PBEsol + defect scattering theory run on VSi2 (space group P6222) (remark: not checked against measurements; only the initial slope, as a whole at.% may add far less) finished: dilute-limit residual resistivity increase per at.% of excess V, off-stoichiometry accommodated by V antisites on the Si sublattice = 56.3 μΩ-cm, vacancy resistivity per at.% of Si in excess of stoichiometry, dilute limit, for vacant V sites = 94.6 μΩ-cm